The reaction O-H* + HfI4 → O-HfI3* + HI at a full inhibitor layer of aniline (bound by aniline + OH* → C6H6N* + H2O; 4.2 per nm²) on OH-terminated amorphous HfO$_2$ (6.7 OH nm⁻²) (1.19 nm² surface unit cell) was studied in r2SCAN+rVV10 (remark: not checked against measurements; a higher saddle may lie on the way; one patch of a glass that a learned potential made), where its apparent barrier (transition state vs. separated reactants) equals 2.15 eV, its barrier height measured from the adsorbed state equals 2.74 eV and its shift of the transition-state energy by the inhibitor, inhibited less uninhibited surface, each at its best site equals 4.29 eV.
Within rev-vdW-DF2//r2SCAN+rVV10, the reaction N-H* + RuCp2 → N-Ru(C5H5)* + CpH (RuCp2 = bis(cyclopentadienyl)ruthenium) on β-Si$_3$N$_4$(0001) surface with OH and NH densities of 6.0 and 6.0 nm⁻², respectively (1.50 nm² surface unit cell) (remark: not checked against measurements; a structure isn't fully relaxed; the slab has a lower form) is found to have a reaction energy from the separated reactants to the adsorbed products of 1.91 eV, a ΔE$_{rxn}$ (separated reactants → separated products) of 2.21 eV and an energy of desorption of the volatile product of 0.30 eV.